Simulation summary

Within DFT-r2SCAN, a neutral Cl monovacancy (VCl) in rock-salt LiCl in Fm-3m, #225 (54-atom host supercell) is found to have a total spin moment per cell of 1 μ_B and a highest spin moment of any atom of 0.017 μ_B.

The (110) surface of β-HgS in F-43m, #216 (thickness t = 8.3 Å) was studied in vdW-DF-cx, where its electron affinity (EA) equals 4.94 eV.

The (100) surface of MgPbO2 in P4/nmm, #129 (thickness t = 9.6 Å) was studied in DFT-r2SCAN, where its electron affinity (EA) equals 3.34 eV.

Within r2SCAN+D3(BJ), an atomically thin sheet of Ga2SeS in R3m, #160 (N = 2 layers) (remark: doubtful) is found to have an electron affinity (EA) of 3.68 eV.